Within HSE06 ΔSCF on r2SCAN+rVV10 geometries, a surface O atom (bonded to Zn, and to Sn of the adsorbate; 0.7 Å above the adsorbate-free surface's top heavy atom) beside the adsorbed product of the step O-SnMe(NMe2)2* + H2O → O-SnMe(NMe2)(OH)* + HNMe2 (earlier: SnMe(NMe2)3 binds at O-H and loses NMe2 as HNMe2) on hydroxylated wurtzite ZnO(0001), with 5.6 bridging OH per nm² (coverage 0.92 per nm²) (remark: its lab check passed, but had no case like this; the slab has an unscreened polarization field; the slab's own field lowers the top's lines by roughly 0.2 eV against the substrate's; the product may have lower forms) is found to have a binding energy Eb of the oxygen 1s level with respect to the vacuum level of the surface without adsorbates (calibrated to one measured line) of 531.97 eV and an O 1s core-level shift with respect to the substrate line of -1.15 eV.

A surface O atom (bonded to Si, and to Ni of the adsorbate; accepting an H bond from O; level with the adsorbate-free surface's top heavy atom) beside the adsorbed product of the step O-Ni(C5H5)* + H2S → O-Ni(SH)* + CpH (earlier: NiCp2 binds at O-H and loses Cp as CpH) on (101)-oriented α-cristobalite SiO2 with a single-silanol surface concentration of 4.9 × 10¹⁴ cm⁻² (adsorbed at a surface density of 0.61 × 10¹⁴ per cm²) was studied in r2SCAN ΔSCF on r2SCAN+rVV10 geometries (remark: its lab check passed, but had no case like this; the product may have lower forms), where its binding energy Eb of the oxygen 1s level with respect to the vacuum level of the surface without adsorbates (calibrated to one measured line) equals 536.75 eV, its O 1s core-level shift with respect to the substrate line equals -1.23 eV, its O 1s initial-state shift vs. the substrate line equals -0.39 eV and its O 1s XPS shift due to final-state effects, measured from the substrate's own peak equals -0.84 eV.

A surface O atom (bonded to 2 Hf; accepting an H bond from O; level with the adsorbate-free surface's top heavy atom) beside intact adsorbed H2O2 on pristine (001) facet of m-HfO2 (adsorbed at a surface density of 0.95 × 10¹⁴ per cm²) was studied in r2SCAN ΔSCF on r2SCAN+rVV10 geometries (remark: its lab check passed, but had no case like this; the surface is metastable, as it has a lower form; at best metastable, as a reacted form is lower; a bond of the surface opens), where its binding energy Eb of the oxygen 1s level with respect to the vacuum level of the surface without adsorbates (calibrated to one measured line) equals 535.42 eV, its O 1s core-level shift with respect to the substrate line equals -0.62 eV, its O 1s initial-state shift vs. the substrate line equals -0.80 eV and its O 1s XPS shift due to final-state effects, measured from the substrate's own peak equals 0.18 eV.

An O atom (in C5CrO5; bonded to C; 2.4 Å above the adsorbate-free surface's top heavy atom; one of 4 alike) of the adsorbed product of the step Cr(CO)6 → Cr(CO)5* + CO on (0001) surface of β-Si3N4 with NH2 and NH coverages of 6.0 and 6.0 nm⁻² (adsorbed at a surface density of 0.67 × 10¹⁴ per cm²) was studied in HSE06 ΔSCF on r2SCAN+rVV10 geometries (remark: its lab check passed, but had no case like this; the product may have lower forms; less sure, as electrons probably drifted into a level that the hole pulls down), where its binding energy Eb of the oxygen 1s level with respect to the vacuum level of the surface without adsorbates (calibrated to one measured line) equals 537.31 eV.